Simulation summary

Within the Boltzmann equation for a metal (on r2SCAN's electron-phonon coupling, with PBEsol's spin-orbit correction), tetragonal Au1 Hf3 Re2 (P4/mmm) is found to have an electronic mean free path ℓ at room temperature from r²SCAN, with any spin–orbit coupling correction included of 6.4 nm, a phonon-limited electrical resistivity at room temperature of 36.05 uOhm cm, a r2SCAN square-wire resistivity ρ (w = 8 nm, T = 300 K, any SOC correction included) of 50.2 uOhm cm, a Drude momentum relaxation time of electrons at room temperature in r2SCAN, with any spin-orbit coupling correction included of 10.0 fs, a resistivity anisotropy ρ_max/ρ_min (r2SCAN, with any spin-orbit correction) of 1.31 and a ρ_ph(300 K) along the best-conducting direction (r2SCAN, SOC-corrected where applicable) of 30.31 uOhm cm.
Within r²SCAN, monoclinic ordered Hf0.5Zr1.5S3 (C2/m) is found to have a formation energy from the elements of -1.85 eV per atom.
The (001) facet of orthorhombic Ba1 O6 V2 (C222) was studied in r²SCAN, where its surface energy equals 0.56 J/m^2.
Within r2SCANh, cubic SrTiO3 is found to have a net spin moment of 0.00 Bohr magnetons per atom.